Calculated properties

(010)-oriented K2S2O8 surface (space group No. 2), O-terminated, with K beneath, from the bulk band edges by r²SCAN → E_vac − E_CBM 2.74 eV
LaAs2 (space group P21/c), (10-2) surface, ending in As over LaAs, from the bulk band edges by r2SCAN+rVV10 → E_vac − E_CBM 4.18 eV